DFT results

r²SCAN+SOC predicts that Y_Sr (14-fold site) in Ba2Sr3InGa5 (P-6m2) (1 out of 12) has an electronic density of states near the Fermi level (within about 0.4 eV) of 0.543 states/eV per atom. DFT-PBEsol predicts that a neutral Nb vacancy (next to 4 C and 2 N) in ZrNbCN (Pmm2) (32-atom cell) has an electronic density of states near the Fermi level (within about 0.4 eV) of 0.308 states/eV per atom. DFT-HSE06 gives Bi_Sb in TiV5Sb2 (P-4m2) (1 out of 8) an electronic density of states near the Fermi level (within about 0.4 eV) of 0.624 states/eV per atom. DFT-PBEsol gives neutral V_Sc (site 2 of 2) in Sc3SeS2 (Immm) (30-atom supercell) an electronic density of states near the Fermi level (within about 0.4 eV) of 0.465 states/eV per atom. optB88-vdW predicts that Zr_Sc (site 3 of 3) in Sc5Pt4Sn (P4/mmm) (1 out of 20) has an electronic density of states near the Fermi level (within about 0.4 eV) of 0.723 states/eV per atom. DFT-PBEsol predicts that Sb_Sn (11-fold site) in SrSn4 (C2/c) (1 out of 24) has an electronic density of states near the Fermi level (within about 0.4 eV) of 0.471 states/eV per atom. DFT-PBEsol predicts that Sc_Cu (site 1 of 2) in Cu3AsSe4 (I-42m) (1 out of 12) has an electronic density of states near the Fermi level (within about 0.4 eV) of 0.407 states/eV per atom. DFT-r2SCAN gives ordered Zr0.5Ti0.5SeTe (Pm) an electronic density of states near the Fermi level (within about 0.4 eV) of 0.334 states/eV per atom. DFT-PBEsol predicts that La2Rh2Pd4B (P4/mmm) has an electronic density of states near the Fermi level (within about 0.4 eV) of 0.219 states/eV per atom. LAK predicts that neutral V_Si (9-fold site) in HfMoSi4 (P4/mmm) (24-atom supercell) has an electronic density of states near the Fermi level (within about 0.4 eV) of 0.329 states/eV per atom. DFT-PBEsol gives VIr7 (Fm-3m) an electronic density of states near the Fermi level (within about 0.4 eV) of 0.787 states/eV per atom. DFT-HSE06 predicts that neutral Zr_Ag in ZrAgZn2 (P4/mmm) (32-atom supercell) has an electronic density of states near the Fermi level (within about 0.4 eV) of 0.452 states/eV per atom. DFT-r2SCAN predicts that neutral V_Ba (next to 11 Ba and 1 La) in Ba8La (I4/mmm) (27-atom supercell) has an electronic density of states near the Fermi level (within about 0.4 eV) of 1.828 states/eV per atom. MS1 gives neutral Y_i in YPd2Si (P6_3/mmc) (32-atom supercell) an electronic density of states near the Fermi level (within about 0.4 eV) of 0.463 states/eV per atom. DFT-PBEsol gives Ag_Ni (site 2 of 2) in MgNi2AsO6 (R3) (1 out of 8) an electronic density of states near the Fermi level (within about 0.4 eV) of 0.312 states/eV per atom, a spin polarization ratio near the Fermi energy of 44.53 %, a total spin magnetic moment of the cell of 9 Bohr magnetons and a maximum site-projected spin moment of 1.159 Bohr magnetons. TASK predicts that Zn_Si (5-fold site) in ZrNi2Si3 (C2/m) (1 out of 24) has an electronic density of states near the Fermi level (within about 0.4 eV) of 0.362 states/eV per atom. DFT-HSE06 predicts that Pb substituting for Sb in CoZnSb (F-43m) (1 in 8) has an electronic density of states near the Fermi level (within about 0.4 eV) of 0.501 states/eV per atom. PBEsol+SOC gives UScS3 (Cmcm) an electronic density of states near the Fermi level (within about 0.4 eV) of 1.087 states/eV per atom, a maximum site-projected spin moment of 1.895 Bohr magnetons and a largest single-atom μ_orb (magnitude) of 2.830 Bohr magnetons. DFT-PBEsol predicts that neutral As_Co in Sc5Co2As (Fmmm) (32-atom supercell) has an electronic density of states near the Fermi level (within about 0.4 eV) of 0.935 states/eV per atom. DFT-PBEsol predicts that neutral Ga_i in SrAg3Ga (I4mm) (25-atom supercell) has an electronic density of states near the Fermi level (within about 0.4 eV) of 0.428 states/eV per atom. DFT-PBEsol predicts that Ca3Au6Si2Ge4 (Fmm2) has an electronic density of states near the Fermi level (within about 0.4 eV) of 0.302 states/eV per atom and a mixing energy relative to CaAu2Ge2 and CaAu2Si2 in the I4/mmm structure of -0.418 meV atom⁻¹. DFT-r2SCAN predicts that Al_Si in Fe5B2Si (Fmmm) (1 out of 4) has an electronic density of states near the Fermi level (within about 0.4 eV) of 0.550 states/eV per atom, a spin polarization ratio near the Fermi energy of -37.98 %, a total spin magnetic moment of the cell of 42.44 Bohr magnetons and a maximum site-projected spin moment of 2.469 Bohr magnetons. r²SCAN+rVV10 predicts that neutral V_Pd (next to 4 Ge, 4 Ni, 4 Pd and 1 Si) in ordered PdNiGe0.5Si0.5 (P4mm) (24-atom supercell) has an electronic density of states near the Fermi level (within about 0.4 eV) of 0.246 states/eV per atom. DFT-PBEsol gives Mg2Ir3Zn6 (C2/m) an electronic density of states near the Fermi level (within about 0.4 eV) of 0.393 states/eV per atom, a modulus of rigidity (Hill average) of 48.34 GPa, a Hill-averaged Young's modulus of 130.6 GPa, a Poisson's ratio (Hill) of 0.350, a polycrystalline P-wave velocity of 4.383 km/s and an aggregate shear-wave velocity V_S of 2.104 km/s.